{"compound": "Ca3 Cu1 Rh1", "space_group": "Pmmn, orthorhombic", "system": "(001) facet, 12.9 Å slab", "method": "DFT (r2SCAN)", "work function [eV]": 3.23}
{"compound": "Ba1 Ca1 Ni1", "space_group": "P2₁/m, monoclinic", "system": "(010) facet, 4.2 Å slab", "method": "DFT (r2SCAN)", "mean distance to the nearest neighbour [Å]": 2.612, "distance between the film's outermost nuclei [Å]": 2.474, "shortest distance between two atoms [Å]": 2.240}
{"compound": "MgCdZnSe3", "space_group": "P63mc", "method": "r2SCAN+D3(BJ)", "hole mass (harmonic mean over directions) [m_e]": 0.517}
{"compound": "HgInCl", "space_group": "I4/mmm", "system": "Zn substituting for In, 1 in 10", "method": "r2SCAN+rVV10", "lattice constant a [Å]": 4.315, "lattice constant c [Å]": 17.38, "mean distance from the doped site to its 9 nearest neighbours [Å]": 3.056, "change in volume per atom [%]": -1.947}
{"compound": "La2 O9 W2", "space_group": "P1̄, triclinic", "system": "yttrium on the lanthanum site (Y_La) (site 1 of 2), site fraction 1/4", "method": "hybrid DFT (HSE06)", "substitution energy [eV]": 0.72}
{"compound": "TiRhPtAu", "space_group": "I-4m2", "system": "Li substituting for Au, 1 in 8", "method": "rMS-RPBEl", "remark": "doubtful: it includes the strain energy of another functional's geometry", "substitution energy [eV]": -0.13}
{"compound": "Br6 Co1 Cs2 Sc1", "space_group": "P3̄m1, trigonal", "system": "(101̄0) facet, 6.6 Å slab", "method": "DFT (r2SCAN)", "net magnetic moment [μB/atom]": 0.20}
{"compound": "Mo1 Rh2", "space_group": "Pnma, orthorhombic", "system": "(100) facet, 9.4 Å slab", "method": "DFT (r2SCAN)", "density of states within about 0.2 eV of the Fermi level [states/eV per atom]": 0.969}
{"compound": "Ca2 Co1 Mo1 O6", "space_group": "I4/m, tetragonal", "method": "DFT-PBEsol", "remark": "doubtful: two programs disagree under PBEsol", "spin polarisation near the Fermi level [%]": -61.52}
{"compound": "Cl1 Sc1 Se1", "space_group": "Pmmn, orthorhombic", "system": "ultrathin sheet, 3 layers thick", "method": "DFT (r2SCAN)", "electron affinity [eV]": 4.58}
{"compound": "S1 Sb4 Se3 Te4", "space_group": "P1, triclinic", "method": "DFT-PBEsol", "mean distance from S to its 3 nearest neighbours [Å]": 2.676}
{"compound": "NbMoAs2", "space_group": "Pc", "method": "hybrid DFT (HSE06)", "density of states within about 0.4 eV of the Fermi level [states/eV per atom]": 0.396}
{"compound": "Cu4 Ni2 Pd1", "space_group": "P1̄, triclinic", "method": "MACE-MPA-0 (machine-learned potential)", "formation energy [eV/atom]": 0.00}
{"compound": "Al3 As6 Ga5 P2", "space_group": "Pm, monoclinic", "system": "neutral gallium vacancy (V_Ga) (site 2 of 5), 32-atom cell, chemical potentials of the pure elements", "method": "DFT (r2SCAN)", "remark": "doubtful", "formation energy [eV]": 3.79}
{"compound": "Co1 Fe2 Ni2 Pd1", "system": "(100)-oriented slab, thickness t ≈ 11 Å (ordered-cell indices), Mn substitution at the outermost Ni sites", "method": "DFT (r2SCAN)", "density of states within about 0.2 eV of the Fermi level [states/eV per atom]": 0.658, "spin polarisation near the Fermi level [%]": -57.63, "largest spin moment on one atom [μB]": 4.123}
{"compound": "Ti2MnS6", "space_group": "C2/m", "method": "r2SCAN+rVV10", "mean distance from S to its 3 nearest neighbours [Å]": 2.394}
{"compound": "Sc1 Te2 Tl1", "space_group": "R3̄m, rhombohedral", "system": "bromine on the tellurium site (Br_Te), site fraction 1/14", "method": "r2SCAN+SOC", "remark": "doubtful: it includes the strain energy of another functional's geometry", "substitution energy [eV]": -0.18}
{"compound": "1T-ZrTe₂", "system": "yttrium on the zirconium site (Y_Zr), site fraction 1/9", "method": "rev-vdW-DF2", "substitution energy [eV]": -0.58}
{"compound": "CsCuCdSeS", "space_group": "C2/m", "method": "DFT (r2SCAN)", "remark": "doubtful: the cell and its end members may not have kept one structure", "energy of mixing from CsCuCdSe2 and CsCuCdS2 in the Cmme structure [meV/atom]": 2.858}
{"compound": "Mg1 Pd9 Zn2", "space_group": "P4/mmm, tetragonal", "method": "BEEF-vdW", "density of states within about 0.4 eV of the Fermi level [states/eV per atom]": 0.850}
{"compound": "Mo1 Nb2 Ni1", "space_group": "P4/mmm, tetragonal", "system": "(110) facet, 4.5 Å slab", "method": "HISS", "remark": "doubtful: it includes the strain energy of another functional's geometry", "surface energy [J/m2]": 2.42}
{"compound": "Br12 Mo1 Rb2 W1", "space_group": "R3̄m, rhombohedral", "method": "BEEF-vdW", "formation energy [eV/atom]": -1.01}
{"compound": "Ru1 Si3 Sr1", "space_group": "I4mm, tetragonal", "method": "v2-sregTM", "density of states within about 0.4 eV of the Fermi level [states/eV per atom]": 0.489}
{"compound": "EuZnSbF", "system": "(100) film, about 8 Å thick, with Bi for the outermost Sb", "method": "hybrid DFT (HSE06)", "largest spin moment on one atom [μB]": 6.859}